At the optB88-vdW//r2SCAN+rVV10 level, HfCl4 adsorbed on a full inhibitor layer of pyridine (bound by pyridine → C5H4N* + ½ H2; 4.7 per nm²), less one molecule per cell, on bare Cu(111) surface (supercell area of 1.48 nm²) (remark: not checked against measurements; it binds more strongly between the inhibitors) shows a molecular adsorption energy (negative if bound) of -0.83 eV. According to r2SCAN molecular dynamics, the recoil ejection of O from the surface of bare amorphous InGaZnO4 (kick along the outward normal to the O atom, which has 1 O-In and 1 O-Ga bonds to the surface and is outermost, 1.16 nm² cell at 0 K, one trajectory after a recoil of 6.035 eV) (remark: a learned potential made the glass) has a rise of the O (at 6.61 fs) of 0.53 Å, a rise of the O (at 15.31 fs) of 1.05 Å, a rise of the O (at 27.83 fs) of 1.57 Å, a rise of the O (at 44.16 fs) of 2.07 Å and a rise of the O (at 62.16 fs) of 2.52 Å. At the DFT-r2SCAN level, an O atom (bonded to 1 In, 2 Ga and 1 Zn; 3.11 Å from the defect) at an O vacancy holding one H (charge -1; as H on metal; the missing O was bonded to 2 In and 1 Ga; nearest metals In at 2.0 Å, In at 2.3 Å, Ga at 2.4 Å, Ga at 3.0 Å and Zn at 3.5 Å) in amorphous In-Ga-Zn oxide (In:Ga:Zn = 3:1:2) (remark: such values missed their lab check; a learned potential made the glass; metals trap two of the electrons, and in HSE06 such forms are almost never as stable as charge +1) shows a quadrupole coupling C_Q of ¹⁷O of -2.65 MHz and a field-gradient asymmetry η of 0.47. At the RPBE level, WSi2 (C11b), (1 1 10)[1-10] symmetric tilt grain boundary (remark: not checked against measurements) shows a grain boundary energy of 2.128 J/m².